Simulation summary

| crystal | space group | functional | nearest neighbours (Zr–Ir) [Å] | nearest neighbours (Sc–Ir) [Å] |
|---|---|---|---|---|
| ScZr3Ir2 | Pmc21 | r²SCAN | 2.64 | 2.65 |